{"formula": "alpha-Al₂O₃", "sg": "R3̄c, No. 167", "case": "Al-site vacancy, charge +1, spin 1, about C1 symmetry, nucleus: Al with 6 O at 1.82 to 1.98 Å, 1.93 Å from the atom with the most spin", "xc": "PBEsol on HSE06 geometries", "remark": "the state is in doubt; the isotropic part lacks core polarization", "²⁷Al Fermi contact coupling A_iso [MHz]": -9.45, "axial part b of the aluminum-27 hyperfine interaction (A∥ = A_iso + 2b) [MHz]": 0.44}
{"formula": "amorphous In-Ga-Zn oxide (In:Ga:Zn = 1:3:6)", "case": "Ga atom (neighbours O at 1.85, 1.85 and 1.88 Å; nearest metal Zn at 2.79 Å; 1.74 Å from the defect) with the most spin in its sphere at an O vacancy (charge +1; the missing O was bonded to 1 Ga and 2 Zn; nearest metals Zn at 1.7 Å, Ga at 1.7 Å, Zn at 2.3 Å, Zn at 2.6 Å and Ga at 3.3 Å)", "xc": "LAK on r²SCAN geometries", "remark": "not checked against measurements; a learned potential made the glass; the isotropic part lacks core polarization; this form is never the stable one in HSE06", "a_iso for ⁶⁹Ga [MHz]": 1528, "⁶⁹Ga principal HFCC (smallest in magnitude) [MHz]": 1458, "intermediate-magnitude principal value of the ⁶⁹Ga hyperfine tensor [MHz]": 1460, "⁶⁹Ga hyperfine principal value (largest in magnitude) [MHz]": 1668}
{"formula": "EtCpH adsorbed on Si-terminated IrSi(011) (axes b < a < c)", "case": "EtCpH: 1-ethylcyclopentadiene", "xc": "rev-vdW-DF2", "remark": "this method missed its lab check on binding energies", "harmonic-oscillator adsorption free energy at 10 Pa, 200 °C [eV]": -0.49, "harmonic-oscillator adsorption free energy at 10 Pa, 300 °C [eV]": -0.18, "harmonic-oscillator adsorption free energy at 10 Pa, 400 °C [eV]": 0.12}
{"formula": "amorphous In-Ga-Zn oxide (In:Ga:Zn = 2:1:3)", "case": "Zn atom (neighbours O at 2.00, 2.01 and 2.08 Å; H at 1.58 Å; nearest metal Zn at 3.08 Å; 1.58 Å from the defect) at interstitial H (charge -1; as H on metal; nearest metals Zn at 1.6 Å, Zn at 1.9 Å, Zn at 2.8 Å, Zn at 3.0 Å and In at 3.1 Å)", "xc": "r2SCAN meta-GGA", "remark": "such values missed their lab check; a learned potential made the glass; the structure isn't a minimum in HSE06; usually not the lowest form at this charge; the sign means little, as η is near 1", "⁶⁷Zn NQCC (C_Q) [MHz]": 16.0, "ηQ": 0.93}
{"formula": "4H-SiC", "case": "vanadium substituting for Si neighboring the H interstitial, 4H polytype, charge 0, Cs symmetry, local vibrational mode: the highest of 3, mainly a stretch of C-H", "xc": "r2SCAN meta-GGA", "mode kinetic energy fraction on the defect H": 0.94, "fraction of the mode's kinetic energy on a C atom 1.11 Å from the defect's H atom": 0.07, "tilt of the defect H atom's oscillation direction away from the c-axis [degrees]": 21}
{"formula": "Si(100)-(2×1) slab fully H-capped at the dimers, one H per dimer atom", "case": "etch step (*Si)2(*SiH)SiF + HCl(g) → (*Si)2SiClF + *SiH2 (HCl breaking the Si-Si dimer bond), A = 1.18 nm² per surface cell", "xc": "transition-state theory on RPBE//r²SCAN+rVV10", "remark": "r2SCAN+rVV10 missed its lab check on barriers", "log10 of the rate per empty site in s⁻¹ for gas-phase reactant at 1 Torr crossing the barrier at 25 °C": -23.0, "log10 of the rate per empty site in s⁻¹ for gas-phase reactant at 1 Torr crossing the barrier at 250 °C": -11.8, "log10 of the rate per empty site in s⁻¹ for gas-phase reactant at 1 Torr crossing the barrier at 600 °C": -5.7}
{"formula": "pristine Ru(0001)", "case": "Cl atom (bonded to 3 Ru of the surface; one of 3 alike) of reacted MoOCl4 (split into ClMoO (on Ru) and 3 × Cl (on Ru)), areal coverage of 0.99 per square nanometer", "xc": "PBEsol ΔSCF on r²SCAN+rVV10 geometries", "remark": "its lab check passed, but had no case like this; other products may be lower", "Fermi-referenced Cl 2p3/2 XPS binding energy calibrated to a single measured peak [eV]": 198.98}
{"formula": "beta-Si₃N₄", "sg": "P6₃/m, No. 176", "case": "Ca substituting for Si", "xc": "DD-RSH-CAM", "remark": "this charge state isn't settled", "r_min(Ca–N), charge state q = -1 [Å]": 2.20, "off-centre displacement of the Ca atom at charge -1 [Å]": 2.07, "r_min(Ca–N), charge state q = -2 [Å]": 2.11, "off-centre displacement of the Ca atom at charge -2 [Å]": 0.18}
{"formula": "CHCHCHCHCHC adsorbed on Al-terminated γ-TiAl(110)", "xc": "rev-vdW-DF2", "q_Bader(ads) [e]": -4.36, "work-function difference between the surface with and without the adsorbate, one adsorbate per 1.37 nm² [eV]": -0.35, "highest harmonic vibrational frequency of the adsorbate [cm-1]": 3026}
{"formula": "rocksalt (RS) Al₀.₆₇Sc₀.₃₃N supercell with 12.5 substitutional Zn atoms per 100 cation sites and 4.17 compensating vacancies per 100 N sites", "case": "zero pressure, one Al₂₆Sc₁₆Zn₆N₄₆ SQS", "xc": "DFT-LDA", "remark": "the same calculation in r2SCAN+rVV10 missed its lab check", "energy referenced to the wurtzite polymorph [meV per formula unit]": -4.7}
{"formula": "P_Ni defect at the Σ9 (221)[11̄0] symmetric tilt GB in CsCl-type NiAl", "case": "solute coverage 1.35 atoms/nm²", "xc": "r2SCAN meta-GGA", "remark": "a lower structure may exist", "minimum P-Ni internuclear distance [Å]": 2.20, "minimum P-Al internuclear distance [Å]": 2.49, "phosphorus solute charge by Bader partitioning [e]": -1.55, "expansion normal to the boundary relative to the clean boundary [Å]": 0.05}
{"formula": "polar orthorhombic (Pca21) Hf0.5Zr0.5O2 with Ca on 3.12% of the cation sites and compensating vacancies on 1.56% of the O sites", "case": "(111) film at +2% biaxial strain, one quasi-random Zr16Hf15CaO63 cell, uniform polarization reversal through the tetragonal structure", "xc": "DFT-LDA", "remark": "the same calculation in r2SCAN+rVV10 missed its lab check; the tetragonal structure is no minimum here, so the path may pass by others; real films switch at far lower fields", "intrinsic coercive field from the maximum slope of the switching path, forward [MV/cm]": 7.8, "intrinsic coercive field from max. dE/dP along the path, backward switching [MV/cm]": 4.9}
{"formula": "amorphous In-Ga-Zn-O (In:Ga:Zn = 5:1:6)", "case": "O atom (neighbours Zn at 1.90 Å (which has 3 O), In at 2.18 Å (5 O), In at 2.20 Å (5 O), In at 2.39 Å (6 O); 2.73 Å from the defect) at interstitial H (charge 0; as H on metal; nearest metals Zn at 1.7 Å, Zn at 1.8 Å, Ga at 2.9 Å, In at 3.0 Å and Zn at 3.1 Å)", "xc": "HSE06 on r²SCAN geometries", "remark": "a learned potential made the glass; the structure isn't a minimum in HSE06; this form is never the stable one in HSE06", "¹⁷O Fermi contact term [MHz]": -5.0, "¹⁷O hyperfine principal value (smallest in magnitude) [MHz]": 14.1, "principal ¹⁷O HFCC (middle in magnitude) [MHz]": 14.2, "largest-magnitude principal component of the oxygen-17 hyperfine interaction [MHz]": -43.2}
{"formula": "reaction Ir(Cp)* → Ir* + (Cp)* on Ir(211)", "xc": "RPBE//rev-vdW-DF2", "remark": "this method puts whole depositions too far uphill", "ΔE of reaction with adsorbates at infinite separation [eV]": 0.07}
{"formula": "bare monoclinic HfO2(-111)", "case": "one impact of a neutral 50 eV Ar atom, incident along the normal, aimed at a point 0.1 Å from the highest atom, which is O, on a line that passes 0.10 Å from O at the top and 1.82 Å from Hf 0.9 Å below the top, slab at 0 K, depths below the host's highest atom, negative above it", "xc": "r²SCAN molecular dynamics", "remark": "one trajectory, not a mean", "projectile's kinetic energy 0.8 fs into the simulation [eV]": 50.00, "projectile's kinetic energy 5 fs into the simulation [eV]": 49.84, "projectile's kinetic energy 9.2 fs into the simulation [eV]": 48.04, "projectile's kinetic energy 13.6 fs into the simulation [eV]": 37.33, "projectile's kinetic energy 19.2 fs into the simulation [eV]": 17.44, "projectile's kinetic energy 20.4 fs into the simulation [eV]": 14.00}
{"formula": "gas-phase cleavage of the parent ion MgCl(SH)⁺ into the fragment ion Mg(SH)⁺ and atomic Cl", "xc": "ωB97M-V//ωB97X-D3(BJ)", "remark": "not checked against measurements", "energy of dissociation at 0 K [eV]": 2.39}
{"formula": "gas-phase dissociative ionization e⁻ + BaMe2 → BaMe⁺ + CH3 + 2 e⁻", "xc": "PBE0-D3(BJ)//ωB97X-D3(BJ)", "remark": "not checked against measurements", "thermochemical threshold Eth(0 K) [eV]": 6.63}
{"formula": "the reaction Rh(C2H4)(Cp)* → Rh(C2H4)* + (Cp)* on Rh(211)", "xc": "optB88-vdW//rev-vdW-DF2", "remark": "the same calculation in rev-vdW-DF2 missed its lab check; no saddle, as the path falls straight to the products", "proposed-path barrier height above the adsorbed initial state [eV]": 0.04}
{"formula": "Si dangling bond (backed by two Si and one O) near the interface of SiO2 on Si(001) under 1.5% biaxial compression", "case": "Fermi level at the VBM of Si, H₂ molecules as reference, 0.8 Å into Si from interface 2", "xc": "HISS", "remark": "one site in one model; not checked against measurements", "E_form(q = +1) with respect to the H-passivated site [eV]": 0.50, "E_form(q = 0) with respect to the H-passivated site [eV]": 1.10, "E_form(q = -1) with respect to the H-passivated site [eV]": 2.68}
{"formula": "gas-phase dissociative electron attachment e⁻ + IrCp(NMe3) → Ir(NMe3) + Cp⁻", "xc": "ωB97M-V//ωB97X-D3(BJ)", "remark": "not checked against measurements", "thermochemical threshold Eth(0 K) [eV]": 1.67}
{"formula": "Y_Hf–V_O pair at the 180° (010) DW in polar o-phase Hf₀.₅Zr₀.₅O₂ (Pca2_1)", "case": "with the tetragonal pattern reversed and the polar layers in register, which is locally Pbca, cations ordered in planes that alternate along c, charge +1, defect at (0, 0, 0) and (0.25, -0.25, -0.25) of the non-polar parent's cell, 3-fold O site, one defect per 53 Å² of wall", "xc": "PBEsol on r²SCAN+rVV10 geometries", "remark": "not checked against measurements; the defect partly reverses its neighbours; the defect changes its form as the wall passes; the defect's form is only metastable; uncorrected for its images' field, which can attract the wall", "magnitude of the defect energy difference between the two domains [eV]": 0.103}
{"formula": "amorphous In2O3", "case": "O atom (bonded to 4 In at 2.09 to 2.22 Å), defect-free, quenched sample 4", "xc": "HSE06 on r²SCAN geometries", "remark": "such values missed their lab check; a learned potential made the glass", "nuclear quadrupole coupling constant C_Q of ¹⁷O [MHz]": 2.96}
{"formula": "TiN", "sg": "Fm3̄m, No. 225", "case": "unsupported 3.06-nm-thick nanosheet with (111) faces, made, 25-layer slab, Ti-terminated on both sides", "xc": "PBEsol on rescaled r²SCAN geometries", "remark": "this method missed its lab check on elements' work functions", "electron work function [eV]": 4.59}
{"formula": "the aqueous cleavage of the Si-H bond of Si(GeH3)2F-H (a cluster model of SiGe) by F⁻", "case": "3 further explicit waters, etchant at 1 mol/L, associative path", "xc": "r²SCAN-D4/SMD//B3LYP-D4", "remark": "this method missed its lab check; the change with temperature is unreliable", "log10 k (Eyring, per bond, k in s⁻¹, 80 °C, 1 M etchant)": 0.1}
{"formula": "pristine Cu(111)", "case": "surface Cu atom (bonded to 9 Cu, and to O of the adsorbate; 0.1 Å above the adsorbate-free surface's top heavy atom; one of 4 alike) beside intact adsorbed O3, areal coverage of 1.14 per square nanometer", "xc": "r²SCAN ΔSCF on r²SCAN+rVV10 geometries", "remark": "at best metastable, as a reacted form is lower", "Fermi-referenced Cu 2p3/2 XPS binding energy calibrated to a single measured peak [eV]": 932.38, "ΔBE(Cu 2p3/2) vs. the substrate peak [eV]": -0.42, "initial-state contribution to the substrate-referenced copper 2p3/2 binding-energy shift [eV]": -0.40, "screening component of the substrate-referenced copper 2p3/2 binding-energy shift [eV]": -0.02}
{"formula": "monoclinic ZrO₂", "sg": "P2₁/c, No. 14", "case": "Si substituting for Zr neighboring the H interstitial, charge state +1", "xc": "r2SCAN meta-GGA", "remark": "such values missed their lab check, which had only other elements", "initial-state Zr 3d BE shift vs. pristine bulk (one atom, 3.3 Å from defect center) [eV]": 0.27, "initial-state Zr 3d BE shift vs. pristine bulk (one atom, 3.4 Å from defect center) [eV]": 0.04, "initial-state Zr 3d BE shift vs. pristine bulk (one atom, 3.5 Å from defect center) [eV]": 0.58, "initial-state Zr 3d BE shift vs. pristine bulk (one atom, 3.6 Å from defect center) [eV]": 0.08, "initial-state Zr 3d BE shift vs. pristine bulk (one atom, 3.7 Å from defect center) [eV]": 0.09, "initial-state Zr 3d BE shift vs. pristine bulk (one atom, 4.0 Å from defect center) [eV]": 0.23}
{"formula": "gas-phase reaction NbCl → Nb + Cl", "xc": "a collision-limit estimate on PBE0-D3(BJ)", "remark": "not checked against measurements; spin-orbit coupling is treated only roughly", "log10 k∞ (s⁻¹), upper bound, 200 °C": -32.7, "log10 k∞ (s⁻¹), upper bound, 300 °C": -24.5, "log10 k∞ (s⁻¹), upper bound, 400 °C": -18.6}
{"formula": "5-layer stack of WSe2 in AbA CaC AbA BcB CbC stacking", "case": "bottom-up stacking notation, uppercase anions", "xc": "r²SCAN+rVV10", "remark": "not checked against measurements", "CB edge position (0.53 of the way from the zone centre to K) vs. top vacuum level [eV]": -3.868, "layer 1 character of the conduction-band minimum (bottom layer = 1) [%]": 12, "layer 2 character of the conduction-band minimum (bottom layer = 1) [%]": 38, "layer 3 character of the conduction-band minimum (bottom layer = 1) [%]": 30, "layer 4 character of the conduction-band minimum (bottom layer = 1) [%]": 15, "layer 5 character of the conduction-band minimum (bottom layer = 1) [%]": 5}
{"formula": "InGaZnO4", "sg": "P2/m", "case": "interstitial F next to interstitial H, with its cations ordered, net spin 1 μB at charge +1 and 0 μB at charge 0", "xc": "r2SCAN meta-GGA", "remark": "the same atoms are lower as another defect; one charge would lose its carrier to a band; this method missed its lab check", "(1+/0) defect level above the top of the valence band [eV]": -0.16, "(1+/0) defect level below the bottom of the conduction band [eV]": 1.95}
{"formula": "P21/c monoclinic phase of Hf₀.₇₅Zr₀.₂₅O₂ with La dopants at 6.25% of cation sites and charge-neutralizing O vacancies at 1.56% of sites", "case": "zero pressure, one Hf₂₃Zr₇La₂O₆₃ SQS", "xc": "r2SCAN meta-GGA", "remark": "not checked against measurements", "shortest axis of the pseudocubic unit cell [Å]": 5.146, "intermediate pseudocubic lattice constant [Å]": 5.236, "longest pseudocubic lattice parameter [Å]": 5.317}
{"formula": "reaction in water with HF and Sn(OH)₃(OGa(OH)₂(H₂O)) as reactants and GaF(OH)₂(H₂O) and Sn(OH)₄ as products", "case": "1 molar in pure water, molecules treated as undissociated, explicit solvent omitted", "xc": "LC-ωPBE-D3(BJ)/SMD//B3LYP-D4", "remark": "checked against only a few measurements; the continuum hydrates HF too weakly", "free-energy change ΔG from reactants to products at 25 °C [kJ/mol]": -42.7}
{"formula": "amorphous In-Ga-Zn-O (In:Ga:Zn = 3:1:2)", "case": "O atom (bonded to 2 In and 1 Ga; 3.20 Å from the defect) at an O vacancy (charge +2; the missing O was bonded to 3 In and 1 Zn; nearest metals In at 2.4 Å, In at 2.5 Å, In at 2.6 Å, Zn at 2.8 Å and In at 3.5 Å)", "xc": "r2SCAN meta-GGA", "remark": "not checked against measurements; a learned potential made the glass; without the cell's charged background, about 0.2 eV higher per unit of positive charge; with the core hole its sign may differ", "O 1s binding energy shift in the initial-state approximation, relative to the O mean in the pristine film [eV]": -0.32, "initial-state O 1s core-level binding energy shift relative to the same atom in the defect-free structure [eV]": 0.24}